## hexagonal NbNiIr (#194)
r²SCAN results
resistivity–mean free path product along the worst axis: 41.2 ×10⁻¹⁶ Ω m²

## PdPt2Zn4 (I4/mmm)
r²SCAN results
L* (CIELAB colour): 79
CIELAB a*: 3
CIELAB b* (+ yellow, − blue): 6
chroma C*: 7

## triclinic C10H12N2O3S (#2)
r²SCAN+rVV10 results
electron DOS effective mass: 7.1 m₀
N_C (300 K): 4.8e+20 cm^-3
E_CB2 − E_CB1: 0.16 eV
effective mass of a hole (m*_h): 9.5 m₀
hole DOS effective mass: 11 m₀
hole effective density of states (Nv) at 300 K: 8.8e+20 cm^-3

## triclinic Li12Mo5O17 (#2)
r²SCAN+U results
elastic stiffness C24: 10.6 GPa
elastic stiffness C25: 2.5 GPa
elastic stiffness C26: 17.2 GPa
elastic stiffness C34: 5.1 GPa
elastic stiffness C35: 5.5 GPa
elastic stiffness C36: -1.7 GPa

## orthorhombic ScCuAl (#74)
r²SCAN results
interband ε_2 at 3 eV: 9.2
interband ε_2 at 5 eV: 11

## tetragonal TaCoAl2 (#123)
r²SCAN results
net magnetization: 0.00 μB/atom

## triclinic ordered Sb2Se2.25S0.75 (#2)
r²SCAN+rVV10 results
energy offset between the first and second valence bands: 0.00 eV

## monoclinic MnSb2Se4 (#12)
r²SCAN+rVV10 results
elastic stiffness C44: 2.6 GPa
elastic stiffness C55: 15.4 GPa
elastic stiffness C66: 32.9 GPa
elastic stiffness C15: -3.4 GPa
elastic stiffness C25: 0.1 GPa
elastic stiffness C35: -0.4 GPa

## monoclinic SrCaCuF6 (#15)
r²SCAN+U results
mean net atomic charge of Sr from Bader analysis: 1.75 e
mean net atomic charge of Ca from Bader analysis: 1.67 e
mean net atomic charge of Cu from Bader analysis: 1.45 e
mean net atomic charge of F from Bader analysis: -0.81 e

## monoclinic CH3ON5 (#9)
r²SCAN+rVV10 shifted to the HSE06 gap results
refractive index n_b at 589 nm: 1.58
n (λ = 589 nm, E at 26° to a): 1.81
index of refraction at 589 nm for light polarized 51° from the c-axis: 1.93

## tetragonal Sc5Ni2Te (#140)
r²SCAN results
elastic stiffness C11: 114 GPa
elastic stiffness C12: 63.2 GPa
elastic stiffness C13: 66.5 GPa
elastic stiffness C33: 101 GPa
elastic stiffness C44: 55.6 GPa
elastic stiffness C66: 24.4 GPa

## HfTiSnC (P-6m2)
r²SCAN results
L* (CIELAB colour): 74
CIELAB a*: 0.00
CIELAB b* (+ yellow, − blue): -2
chroma C*: 2